Formula; Symmetry; System; Theory; Remark; Result
Pt₂Si (diplatinum silicide); I4/mmm, no. 139; -; r²SCAN; not checked against measurements; "square of the intraband plasma energy along the a axis 38.3 eV²; square of the intraband plasma energy along the c axis 88.3 eV²"
one Fe atom on free-standing monolayer h-BN with a four-atom hole (one N and its three neighbours) whose 6 rim atoms are replaced by O; -; where it lands, in a periodic sheet of 68 atoms; r²SCAN+rVV10; -; "E_HOMO vs. vacuum level on the side with the atom -3.47 eV; E_LUMO − E_vac (atom side) -1.74 eV"
Si-H cleavage reaction between the OH⁻ anion and SiGe in aqueous media (cluster model: SiH(GeH₃)F-H); -; associative attack at 1 molar etchant, with 3 more water molecules included explicitly; LC-ωPBE-D3(BJ)/SMD//B3LYP-D4; this method missed its lab check; "complexation free energy at 25 °C (reactant complex minus separated reactants) 35.1 kJ/mol; ΔG for forming the first intermediate, an adduct, from the separate reactants at 25 °C -19.2 kJ/mol; Gibbs energy of the 2nd intermediate with respect to the infinitely separated reactants at 25 °C (bond ruptured, new group attached to the centre) 16.6 kJ/mol; Gibbs free energy change from the separated reactants to the product complex at 25 °C -91.4 kJ/mol"
gas-phase DEA reaction TiOCl + e⁻ → TiO + Cl⁻; -; -; r²SCAN-D4//ωB97X-D3(BJ); not checked against measurements; minimum energy thermochemically required for the reaction at 0 K 0.99 eV
hydroxylated (0001) surface of α-Al₂O₃ with a bridging OH density of 15.3 nm⁻²; -; reaction O-H* + HfI4 → O-HfI3* + HI (first ligand exchange), surface cell area 1.37 nm²; rev-vdW-DF2//r²SCAN+rVV10; "not checked against measurements; a more strongly bound state lies off this path"; adsorption energy of the reactant before it reacts (negative values mean binding) -1.99 eV
reactant complex of the gas-phase protolysis WOCl4 + (CH3)2NNH2 → WO(CH3N(CH3)NH)Cl3 + HCl; -; singlet state; PW6B95-D3(BJ)//ωB97X-D3(BJ); not checked against measurements; H − H(separated reactants) at 298 K -89.6 kJ/mol
cleavage of bromine from surface-bound Al(C₂H₅)₂Br, with Al(C₂H₅)₂ and Br both staying adsorbed, on Al₃Ta(110) terminated by aluminum; -; -; RPBE//rev-vdW-DF2; -; "activation barrier relative to the adsorbed reactant 0.34 eV; ETS relative to the gas-phase reactant -0.21 eV"
Si₃N₄ (silicon nitride); P6₃/m, no. 176; structure type: β-Si₃N₄, uniaxial loading ⊥ (11-20), zero lateral strain; r²SCAN; -; "true stress σ at a tensile strain of 1.2% 5.22 GPa; true stress σ at a tensile strain of 3% 12.8 GPa; true stress σ at a tensile strain of 6% 24.7 GPa; true stress σ at a tensile strain of 9% 35.2 GPa; true stress σ at a tensile strain of 12% 44.3 GPa; true stress σ at a tensile strain of 15% 51.6 GPa"